Formula; Symmetry; System; Theory; Remark; Result
Mg solute at the Σ19 (116)/[1-10] symmetrical tilt grain boundary of bcc Mo; -; solute coverage of one atom per 0.61 nm²; r2SCAN; only its sign was checked against measurements; "Rice-Wang ΔW_sep per solute, most favorable free-surface site on either side of the fracture (< 0 embrittling) -1.30 eV; change in ideal work of separation per area, solute in its most stable free-surface site on either side -0.34 J m-2"
hydroxylated monoclinic HfO2(-111) slab carrying 2.3 bridging and 2.3 terminal OH groups per square nanometer; -; band of the antisymmetric deformation of CH3 bonded to C (2 modes per cell) at the reacting site after the step O-H* + Ru(EtCp)(dmpd) → O-Ru(EtCp)* + Hdmpd (dmpd = 2,4-dimethylpentadienyl), cell area 1.3 nm²; PBEsol; "such values missed their lab check in r2SCAN+rVV10; the product may have lower forms"; intensity-weighted band center in the harmonic approximation 1422 cm⁻¹
the reaction Si2H6* → SiH3SiH2* + H* on Co/Si-terminated CoSi(100) precovered with 3.4 CO per nm²; -; 1.17 nm² cell; harmonic transition-state theory on optB88-vdW//rev-vdW-DF2; "the same calculation in rev-vdW-DF2 missed its lab check on clean surfaces' barriers; no saddle was found on the path"; "base-10 logarithm of the per-site reverse rate constant in s⁻¹ at 300 °C and unit coverages 9.9; log₁₀ of the reaction probability per gas-surface collision at 300 °C, without blocking by the layer 0.0"
hydroxylated β-Ga2O3(010) surface (5.8 terminal OH nm⁻², 5.8 bridging OH nm⁻²); -; reaction O-H* + MgCp2 → O-Mg(C5H5)* + CpH (first ligand exchange), 1.37 nm² surface cell; r2SCAN+rVV10; "this method missed its lab check on barriers; a higher saddle may lie on the way; the path ends above the lowest product, and the step's own rise may be far lower"; Ea,overall incl. desorption (largest energy increase from any state to a later one) 0.75 eV
amorphous Ga-Zn oxide (Ga:Zn = 1:1); -; "O atom (bonded to 2 Ga and 1 Zn; 2.69 Å from the defect) at interstitial H (charge -1; as H on metal; nearest metals Zn at 1.7 Å, Ga at 1.8 Å, Zn at 3.1 Å, Zn at 3.2 Å and Ga at 3.2 Å)"; LAK on r2SCAN geometries; "such values missed their lab check; a learned potential made the glass; usually not the lowest form at this charge"; NQCC C_Q for ¹⁷O 4.14 MHz
Si diffusion along the coherent interface of W(001) with TiN(001); -; 1:1 heterointerface supercell, azimuthal angle 0°, misfit strain of 5.9% and 5.9% accommodated in TiN; r2SCAN; "this method missed its lab check; an idealized interface"; "Si_W–V_W pair migration barrier along [010] 2.72 eV; Si_W–V_W pair migration barrier along [-100] 2.72 eV"
*CHCCHCHCHO + *O → *CHCCHCHCO + *OH on Pt(111); -; -; RPBE//rev-vdW-DF2; -; activation energy relative to the separately adsorbed reactants 1.15 eV
Al4Sb3As; P-43m; Bi on Al's site, an ordered alloy; r2SCAN+rVV10 with HSE06 band edges; "spin-orbit coupling matters here, and is left out; a charge may not be stable"; "(+/2+) thermodynamic transition level above the valence band edge 0.15 eV; (+/2+) thermodynamic transition level below the conduction band edge 1.28 eV"
O vacancy with 2 added F atoms near the amorphous HfO2/amorphous In2O3 interface; -; z = 0.6 Å into amorphous In2O3, with z = 0 at interface 1; HSE06; "one site in one model; a lower state of another sort isn't counted; a lower structure may be missing; not checked against measurements"; "BE (positive if bound) vs. 2 separate interstitial F 5.8 Å into a-In2O3, EF set at the a-In2O3 VBM 3.80 eV; E_bind (>0 if bound) with respect to 2 separate F_i at 5.8 Å inside a-In2O3, EF at the a-In2O3 mid-gap 1.98 eV"
Zn segregated at the Σ9 (114)[1-10] symmetric tilt grain boundary in fcc Cu; -; solute coverage of one atom per 1.08 nm²; RPBE; only its sign in r2SCAN was checked against measurements; Rice-Wang ΔW_sep per solute, most favorable free-surface site on either side of the fracture (< 0 embrittling) -0.17 eV
pseudomorphic Al0.25Ga0.75N on GaN(0001); -; "Ga atom (bonded to 3 N at 1.88 Å and 1 H at 1.93 Å; bonded to the added H; 1.7 Å into the GaN from the interface at the Ga face (0001) of GaN) at interstitial H (charge +1; 0.2 Å into the Al0.25Ga0.75N from the interface at the Ga face (0001) of GaN) in a stack"; HSE06 ΔSCF; "atoms' shifts narrowly missed their lab check; one small model of the interface; the alloy is an ordered stand-in"; change in the same atom's Ga 2p binding energy on introducing the defect 1.18 eV
H adatom on free-standing monolayer BiOCl; -; -; dielectric-dependent range-separated hybrid r2SCAN; a further charge may be stable; "largest stable q (signed) 0.00 e; lowest thermodynamically stable charge state -1 e"
Cl diffusion along the coincidence interface of Rh(111) with Si-terminated 3C-SiC(111); -; matched at 4:3 surface cells, rotated by 30°, SiC strained by 0.7% and 0.7%; r2SCAN; "this method missed its lab check; an idealized interface"; "Arrhenius activation energy for diffusion along [-101], including any point-defect formation term 2.53 eV; Arrhenius activation energy for diffusion along [1-21], including any point-defect formation term 2.53 eV"
Q³ α-cristobalite SiO2(101) surface (4.9 SiOH nm⁻²); -; those unreacted O-H bonds that were held in place (5 per cell) around the step O-SiMe3* + SiH(NMe2)3 → O-SiH(NMe2)2* + SiMe3(NMe2) (earlier: SiMe3(NMe2) binds at O-H and loses NMe2 as HNMe2), cell area 1.6 nm²; finite-field PBEsol; "not checked against measurements; each bond is taken as a local mode"; total IR intensity of their stretching modes before the reaction step (electric field normal to the surface) 21 km/mol
Mn interface diffusion at the Cu(111) ∥ TaN(0001) CSL interface (WC-type TaN, N termination); -; 4:3 heterointerface supercell, azimuthal angle 30°, misfit strain of -0.6% and -0.6% accommodated in TaN; PBEsol; "the same calculation in r2SCAN missed its lab check; an idealized interface"; "energy difference between substitutional Mn and the most stable state of Mn there 0.00 eV; energy difference between the substitutional Mn–vacancy pair on Cu sites and the most stable state of Mn there 0.45 eV"
h-boron nitride; -; V_B–O_N pair, at the measured lattice, charge 0, spin 1, about C2v symmetry, nucleus: N with 2 B at 1.40 Å, with the most spin, mean of 2 alike; HSE06; -; "isotropic hyperfine parameter A_iso of ¹⁴N 38.0 MHz; nitrogen-14 anisotropic hyperfine parameter (A∥ − a)/2 20.6 MHz; ¹⁴N NQCC 4.48 MHz; nuclear quadrupole coupling asymmetry η 0.25; ∫(ρ↑ − ρ↓) dV over the atom's Voronoi cell 0.849 electrons; atomic s spin population ρs (PAW sphere) 0.038 electrons"